When Fm-3m MgS(100) on I-42m Cu2CdGeSe4(001) is calculated with r²SCAN+rVV10 with HSE06 band edges, the valence band offset Ev(MgS) − Ev(Cu2CdGeSe4) is -1.34 eV and the conduction band offset Ec(MgS) − Ec(Cu2CdGeSe4) is 1.66 eV.
When largely disordered Sc3Ir on amorphous Al2O3 with 4.5 O/nm² between them is calculated with r2SCAN (remark: a learned potential made the glass; this method failed its lab check), the effective work function is 3.323 eV.
We ran r²SCAN+rVV10 on Pm-3m NbO(100) on R-3m Ba2PCl(10-14) (remark: this method failed a lab check: work of separation) and found that its interfacial work of separation is 1.15 J/m^2.
When the CdGeAs2(110)/CdSiAs2(110) heterojunction is calculated with HSE06 (remark: not checked against measurements), the valence band offset Ev(CdGeAs2) − Ev(CdSiAs2) is 0.25 eV and the conduction band offset Ec(CdGeAs2) − Ec(CdSiAs2) is -0.76 eV.
When the junction between InSb0.125As0.875 and Ga0.875In0.125Sb on GaSb(001) is calculated with HSE06 + spin-orbit coupling, the conduction band offset Ec(In0.125Ga0.875Sb) − Ec(InAs0.875Sb0.125) is 0.794 eV, the valence band offset Ev(InAs0.875Sb0.125) − Ev(In0.125Ga0.875Sb) is -0.476 eV, the calculated Eg(InAs0.875Sb0.125) is 0.135 eV and the calculated Eg(In0.125Ga0.875Sb) is 0.453 eV.
When the V2Se9(110)/BeTe(110) heterojunction is calculated with r²SCAN+rVV10 with HSE06 band edges, the valence band offset Ev(V2Se9) − Ev(BeTe) is -0.51 eV and the conduction band offset Ec(V2Se9) − Ec(BeTe) is -1.36 eV.
When Cu/Si(100) is calculated with r2SCAN, the interface energy is 0.95 J/m^2.
When Zr2Si on AlGaN2(10-10) is calculated with r²SCAN with HSE06 band edges (remark: this method failed its lab check), the Ec − EF at the interface is 1.51 eV and the EF − Ev at the interface is 2.67 eV.
We ran r2SCAN on Ti3Au/Si(111) and found that its interface energy is -0.12 J/m^2.
We ran r²SCAN+rVV10 on K(110) on WSi2(001) (molybdenum disilicide structure) and found that its interfacial work of separation is 1.08 J/m^2, its effective work of adhesion min(W_sep, 2γ_metal) is 0.26 J/m^2, its angle of contact is 0 ° and its interfacial separation is 2.53 Å.
We ran r²SCAN+rVV10 on LiGa(111) on top of CaUO4(01-12) (remark: this method failed a lab check: work of separation) and found that its interfacial work of separation is 1.06 J/m^2.
We ran r²SCAN+rVV10 with HSE06 band edges on CaAg(010) on BaSi2O5(100) (remark: this method failed a lab check: a barrier's change between two metals on one substrate) and found that its Ec − EF at the interface is 0.60 eV and its EF − Ev at the interface is 6.08 eV.